Calculated properties

According to LDA, tetragonal ordered CaTe0.5Se0.5 [No. 123] (superlattice with a 1 + 1 repeat) has a hole conductivity effective mass (directional harmonic mean) of 0.315 m_e.
According to PBEsol, trigonal Cs2PtC2 [No. 164] (remark: doubtful) has a hole conductivity effective mass (directional harmonic mean) of 0.358 m_e.
According to r2SCAN, orthorhombic ordered In0.25Al0.75As [No. 38] has a hole conductivity effective mass (directional harmonic mean) of 0.230 m_e.
According to PBE+D3(BJ), SiS2-type beryllium chloride has a hole conductivity effective mass (directional harmonic mean) of 3.103 m_e.
According to rev-vdW-DF2, monoclinic W4S4Se3Te [No. 6] has a hole conductivity effective mass (directional harmonic mean) of 0.868 m_e.
According to PBE, tetragonal ordered Mg0.5Cd0.5Te [No. 115] has a hole conductivity effective mass (directional harmonic mean) of 0.293 m_e.
According to revPBE, tetragonal Li2SrTaNbO7 [No. 123] (superlattice with a 2 + 2 repeat) has a hole conductivity effective mass (directional harmonic mean) of 1.764 m_e.
According to PBE+D3(BJ)+U, tetragonal HgZnSiS4 [No. 82] has a hole conductivity effective mass (directional harmonic mean) of 0.742 m_e.
According to PBE, monoclinic Cs4LiAgBi2 [No. 12] (superlattice with a 1 + 1 repeat) has a hole conductivity effective mass (directional harmonic mean) of 1.459 m_e.
According to PBEsol, tetragonal HfZrSiGeO8 [No. 82] (superlattice with a 1 + 1 repeat) (remark: doubtful) has a hole conductivity effective mass (directional harmonic mean) of 1.452 m_e.
According to r2SCAN, rhombohedral LAO (remark: doubtful) has a hole conductivity effective mass (directional harmonic mean) of 1.699 m_e.
According to mBJ, AlBNAs [P3m1] has a hole conductivity effective mass (directional harmonic mean) of 0.332 m_e.
According to PBEsol, tetragonal BaSrTiSnO6 [No. 123] (superlattice with a 2 + 2 repeat) (remark: doubtful) has a hole conductivity effective mass (directional harmonic mean) of 1.547 m_e.
According to PBE+D3(BJ), monoclinic Cd4Zn2Se3S3 [No. 6] (superlattice with a 1 + 1 repeat) has a hole conductivity effective mass (directional harmonic mean) of 0.247 m_e.
According to PBEsol+D3(BJ), rhombohedral Cs2Cd2Br3Cl3 [No. 166] (superlattice with a 1 + 1 repeat) has a hole conductivity effective mass (directional harmonic mean) of 0.583 m_e.
At the PBEsol level, CuAu-I Al0.5Ga0.5As shows a hole conductivity effective mass (directional harmonic mean) of 0.156 m_e.
At the PBE+D3(BJ) level, trigonal WMoS2Te2 [No. 156] shows a hole conductivity effective mass (directional harmonic mean) of 0.858 m_e.
According to MS2, orthorhombic Al2GaP2As [No. 44] has a hole conductivity effective mass (directional harmonic mean) of 0.311 m_e.
At the PBEsol+D3(BJ) level, InAlGaN3 [Pmm2] (2 + 2 superlattice) shows a hole conductivity effective mass (directional harmonic mean) of 0.365 m_e.
At the PBEsol level, NaAgAu2O2 [Cmme] (2 + 2 superlattice) shows a hole conductivity effective mass (directional harmonic mean) of 0.437 m_e.
According to PBE, Zn4SeSTe2 [P3m1] (2 + 2 superlattice) has a hole conductivity effective mass (directional harmonic mean) of 0.224 m_e.
At the GLLB-SC level, AlGaPAs [P-4m2] (4 + 4 superlattice) shows a hole conductivity effective mass (directional harmonic mean) of 0.293 m_e.
At the mBJ level, monoclinic CdHg2Zn3Se3S3 [No. 8] (superlattice with a 1 + 1 repeat) shows a hole conductivity effective mass (directional harmonic mean) of 0.399 m_e.
According to PBEsol, monoclinic Pb3CdSe4 [No. 12] has a hole conductivity effective mass (directional harmonic mean) of 0.181 m_e.